formula	symmetry	system	method	volume per atom [Å³ per atom]
NiPdRu2Si2	P4/mmm	-	rMS-RPBEl	13
CHf4N2	P1	ordered P1 structure with 75% unlike-atom pairs	r2SCAN meta-GGA	14
AlAs2B3N2	P-6m2	-	DFT-LDA	14
CrMo3	Fm-3m	at a pressure of 5 GPa	revTPSS	14
Mo4NbW2	C2/m	uniaxial strain ∥ [001]: -1.6%	GGA-PBEsol	16
Si2CAs4	Aea2	-	PET-OMat-S (machine-learned potential)	24
PtCuAl	Imma	at 5 GPa	r2SCAN meta-GGA	13
Ag2Nb	Immm	-	MS-PBEl	17